Calculated properties

Within MACE-MPA-0+D3(BJ) (machine-learned potential), Ba₃Sr₃Te₂Se₄ in C2, #5 is found to have an arithmetic mean of the Voigt and Reuss shear moduli of 23.98 GPa, an E_Hill of 59.58 GPa, a Hill-averaged Poisson ratio of 0.242, a longitudinal acoustic velocity (polycrystalline average) of 3.800 km/s, a shear sound speed (polycrystalline) of 2.217 km/s and a ΘD (elastic) of 223.1 K.

K₂RhO₂F in P3̄m1, #164 was studied in DFT (PBEsol), where its arithmetic mean of the Voigt and Reuss shear moduli equals 55.05 GPa, its E_Hill equals 138.4 GPa, its elastic tensor component C11 equals 193.6 GPa, its elastic tensor component C12 equals 51.99 GPa and its elastic tensor component C13 equals 53.90 GPa.

Within MACE-MPA-0 (machine-learned potential), ordered KTe₀.₅Se₁.₅ in Cc, #9 is found to have an arithmetic mean of the Voigt and Reuss shear moduli of 5.40 GPa, an E_Hill of 13.65 GPa, a Hill-averaged Poisson ratio of 0.263, a longitudinal acoustic velocity (polycrystalline average) of 2.237 km/s, a shear sound speed (polycrystalline) of 1.268 km/s and a ΘD (elastic) of 126.6 K.

Within PET-OMAD-S (machine-learned potential), Zr4GaGeC2 in P-6m2 is found to have an arithmetic mean of the Voigt and Reuss shear moduli of 84.27 GPa, an E_Hill of 208.0 GPa, an elastic tensor component C11 of 237.6 GPa, an elastic tensor component C12 of 75.21 GPa, an elastic tensor component C13 of 79.61 GPa and an elastic tensor component C33 of 228.8 GPa.

AgPtPd₂ in P4/mmm, #123 was studied in EAM (force field), where its arithmetic mean of the Voigt and Reuss shear moduli equals 53.59 GPa, its E_Hill equals 146.4 GPa, its elastic tensor component C11 equals 222.4 GPa, its elastic tensor component C12 equals 157.7 GPa, its elastic tensor component C13 equals 163.3 GPa and its elastic tensor component C33 equals 233.7 GPa.

HfZr₂PtS₈ in C2/m, #12 was studied in SevenNet-0 (machine-learned potential), where its arithmetic mean of the Voigt and Reuss shear moduli equals 16.50 GPa, its E_Hill equals 42.75 GPa, its Hill-averaged Poisson ratio equals 0.295, its longitudinal acoustic velocity (polycrystalline average) equals 3.376 km/s, its shear sound speed (polycrystalline) equals 1.820 km/s and its ΘD (elastic) equals 214.1 K.

Within PET-OMAD-S (machine-learned potential), ordered Na₀.₅Li₀.₅TaS₂ in P3̄m1, #164 is found to have an arithmetic mean of the Voigt and Reuss shear moduli of 51.84 GPa, an E_Hill of 128.3 GPa, an elastic tensor component C11 of 178.5 GPa, an elastic tensor component C12 of 63.55 GPa, an elastic tensor component C13 of 35.00 GPa and an elastic tensor component C33 of 126.7 GPa.

Within PBEsol+U, SrTiF₆ in R3̄m, #166 is found to have an arithmetic mean of the Voigt and Reuss shear moduli of 13.75 GPa, an E_Hill of 38.43 GPa, an elastic tensor component C11 of 84.24 GPa, an elastic tensor component C12 of 65.98 GPa and an elastic tensor component C13 of 35.79 GPa.

Within MACE-MPA-0 (machine-learned potential), Ge₂HfO₄ in P4₂/mbc, #135 is found to have an arithmetic mean of the Voigt and Reuss shear moduli of 19.87 GPa, an E_Hill of 52.97 GPa, an elastic tensor component C11 of 54.63 GPa, an elastic tensor component C12 of 45.69 GPa, an elastic tensor component C13 of 37.56 GPa and an elastic tensor component C33 of 159.8 GPa.

Within MACE-MPA-0 (machine-learned potential), SrZnO₂ in P3₁21, #152 is found to have an arithmetic mean of the Voigt and Reuss shear moduli of 29.27 GPa, an E_Hill of 79.05 GPa, an elastic tensor component C11 of 132.2 GPa, an elastic tensor component C12 of 79.48 GPa, an elastic tensor component C13 of 63.45 GPa and an elastic tensor component C33 of 118.3 GPa.

Within MACE-MPA-0 (machine-learned potential), ordered Ba₀.₅Ca₀.₅Mg in P4/mmm, #123 is found to have an arithmetic mean of the Voigt and Reuss shear moduli of 13.34 GPa, an E_Hill of 32.74 GPa, an elastic tensor component C11 of 46.64 GPa, an elastic tensor component C12 of 2.09 GPa, an elastic tensor component C13 of 14.54 GPa and an elastic tensor component C33 of 25.97 GPa.

ordered BiAl₀.₇₅Ga₀.₂₅O₃ in P1̄, #2 was studied in SevenNet-0 (machine-learned potential), where its arithmetic mean of the Voigt and Reuss shear moduli equals 76.39 GPa, its E_Hill equals 197.4 GPa, its Hill-averaged Poisson ratio equals 0.292, its longitudinal acoustic velocity (polycrystalline average) equals 5.489 km/s, its shear sound speed (polycrystalline) equals 2.975 km/s and its ΘD (elastic) equals 440.0 K.

ordered Cd₀.₇₅Zn₀.₂₅Te in Pmm2, #25 was studied in PET-MAD-S 1.6 (machine-learned potential), where its arithmetic mean of the Voigt and Reuss shear moduli equals 15.00 GPa, its E_Hill equals 39.97 GPa, its Hill-averaged Poisson ratio equals 0.333, its longitudinal acoustic velocity (polycrystalline average) equals 3.245 km/s, its shear sound speed (polycrystalline) equals 1.626 km/s and its ΘD (elastic) equals 168.6 K.

V₂Nb₂CN₃ in Pmm2, #25 was studied in PET-OMat-S (machine-learned potential), where its arithmetic mean of the Voigt and Reuss shear moduli equals 200.3 GPa, its E_Hill equals 496.6 GPa, its Hill-averaged Poisson ratio equals 0.240, its longitudinal acoustic velocity (polycrystalline average) equals 9.107 km/s, its shear sound speed (polycrystalline) equals 5.330 km/s and its ΘD (elastic) equals 815.1 K.

Ta₃Nb₃Mo₂WMn₃ in Imm2, #44 was studied in MACE-MPA-0 (machine-learned potential), where its arithmetic mean of the Voigt and Reuss shear moduli equals 91.43 GPa, its E_Hill equals 245.4 GPa, its highest phonon frequency at q = 0 for the cell used in the calculation equals 234.1 cm⁻¹, its mixing energy relative to TaNbMoMn and TaNbWMn in the F4̄3m structure equals 1.709 meV/atom, its Hill-averaged Poisson ratio equals 0.342 and its longitudinal acoustic velocity (polycrystalline average) equals 5.651 km/s.

Au₂AgSi in R3̄m, #166 was studied in MACE-MPA-0 (machine-learned potential) (remark: doubtful: it relaxed to a cell whose proportions differ from the given one's by over 8%), where its arithmetic mean of the Voigt and Reuss shear moduli equals 16.10 GPa, its E_Hill equals 45.12 GPa, its elastic tensor component C11 equals 90.03 GPa, its elastic tensor component C12 equals 63.67 GPa, its elastic tensor component C13 equals 99.63 GPa and its elastic tensor component C33 equals 148.9 GPa.

Within PET-OMAD-S (machine-learned potential), Ga3BN2P2 in P-4m2 is found to have an arithmetic mean of the Voigt and Reuss shear moduli of 77.46 GPa, an E_Hill of 196.1 GPa, an elastic tensor component C11 of 232.8 GPa, an elastic tensor component C12 of 72.46 GPa, an elastic tensor component C13 of 106.6 GPa and an elastic tensor component C33 of 220.7 GPa.

Within DFT (PBEsol), ordered Al₀.₂₅In₀.₂₅Ga₀.₅Sb₀.₇₅As₀.₂₅ in Cm, #8 is found to have an arithmetic mean of the Voigt and Reuss shear moduli of 28.89 GPa, an E_Hill of 73.26 GPa, a Hill-averaged Poisson ratio of 0.268, a Vickers hardness predicted by an empirical model of 4.363 GPa, a longitudinal acoustic velocity (polycrystalline average) of 4.162 km/s and a shear sound speed (polycrystalline) of 2.344 km/s.

TaRu₃Co₂ in P6̄m2, #187 was studied in SevenNet-0 (machine-learned potential), where its arithmetic mean of the Voigt and Reuss shear moduli equals 32.38 GPa, its E_Hill equals 92.15 GPa, its elastic tensor component C11 equals 231.1 GPa, its elastic tensor component C12 equals 198.1 GPa, its elastic tensor component C13 equals 152.5 GPa and its elastic tensor component C33 equals 325.3 GPa.

Within DFT (PBEsol), CsRbAuBi in Ama2, #40 is found to have an arithmetic mean of the Voigt and Reuss shear moduli of 4.84 GPa, an E_Hill of 12.95 GPa, a Hill-averaged Poisson ratio of 0.339, a longitudinal acoustic velocity (polycrystalline average) of 1.759 km/s and a shear sound speed (polycrystalline) of 0.868 km/s.

CaLa2SnO in P4/mmm was studied in SevenNet-l3i5 (machine-learned potential), where its arithmetic mean of the Voigt and Reuss shear moduli equals 21.67 GPa, its E_Hill equals 57.82 GPa, its elastic tensor component C11 equals 88.56 GPa, its elastic tensor component C12 equals 39.95 GPa, its elastic tensor component C13 equals 43.89 GPa and its elastic tensor component C33 equals 90.78 GPa.

Within MACE-MPA-0 (machine-learned potential), CuAl₃As₂Se₂ in P4̄m2, #115 is found to have an arithmetic mean of the Voigt and Reuss shear moduli of 30.18 GPa, an E_Hill of 79.16 GPa, an elastic tensor component C11 of 121.8 GPa, an elastic tensor component C12 of 31.88 GPa, an elastic tensor component C13 of 57.73 GPa and an elastic tensor component C33 of 91.99 GPa.

Within MACE-MPA-0 (machine-learned potential), NiFe2ZnN in P4/mmm is found to have an arithmetic mean of the Voigt and Reuss shear moduli of 70.98 GPa, an E_Hill of 185.3 GPa, an elastic tensor component C11 of 255.2 GPa, an elastic tensor component C12 of 116.3 GPa, an elastic tensor component C13 of 108.0 GPa and an elastic tensor component C33 of 252.2 GPa.

ScZrW₄ in F4̄3m, #216 was studied in PET-OMAD-S (machine-learned potential), where its arithmetic mean of the Voigt and Reuss shear moduli equals 74.84 GPa, its E_Hill equals 199.5 GPa, its elastic tensor component C11 equals 283.4 GPa, its elastic tensor component C12 equals 156.9 GPa, its elastic tensor component C44 equals 83.75 GPa and its Hill-averaged Poisson ratio equals 0.333.